DFT results

* NO on the mixed silicon/titanium-terminated Ti5Si3 (0001) surface: r2SCAN+rVV10//rev-vdW-DF2 (remark: the same calculation in rev-vdW-DF2 missed its lab check on binding energies; run without spin, with rev-vdW-DF2's change with spin added; the program warned about an electronic state) free energy of adsorption with harmonic vibrational contributions at 200 °C and 10 Pa -3.57 eV, free energy of adsorption with harmonic vibrational contributions at 300 °C and 10 Pa -3.32 eV, free energy of adsorption with harmonic vibrational contributions at 400 °C and 10 Pa -3.06 eV
* N(CH3)3 adsorbed on Al/Cu-terminated η2-CuAl(001) (axes b < c < a): optB88-vdW//rev-vdW-DF2 (remark: the same calculation in rev-vdW-DF2 missed its lab check on binding energies) free energy of adsorption with harmonic vibrational contributions at 200 °C and 10 Pa -0.01 eV, free energy of adsorption with harmonic vibrational contributions at 300 °C and 10 Pa 0.25 eV, free energy of adsorption with harmonic vibrational contributions at 400 °C and 10 Pa 0.50 eV
* AlH2(N(CH3)2) on the Al/Ru-terminated RuAl(110) surface: rev-vdW-DF2 (remark: this method missed its lab check on binding energies) free energy of adsorption with harmonic vibrational contributions at 200 °C and 10 Pa -2.59 eV, free energy of adsorption with harmonic vibrational contributions at 300 °C and 10 Pa -2.34 eV, free energy of adsorption with harmonic vibrational contributions at 400 °C and 10 Pa -2.10 eV